zirconium indium sulfide Zr$_{2}$InS$_{4}$ (space group No. 10)
functional: MACE-MPA-0 (machine-learned potential)
V/N: 26.2 Å^3/atom

Fr$_{2}$AgBiBr$_{5}$Cl (space group No. 107)
functional: GGA-PBEsol
V/N: 34.5 Å^3/atom

MgHgGe$_{2}$As$_{4}$ (space group No. 82), +1.2% [001] uniaxial strain
functional: HSE
V/N: 25.1 Å^3/atom

Sn$_{4}$GeS$_{4}$Se$_{6}$ (space group No. 156)
functional: PET-OMAD-S+D3(BJ) (machine-learned potential)
remark: doubtful: it relaxed to a cell whose proportions differ from the given one's by over 8%
V/N: 21.9 Å^3/atom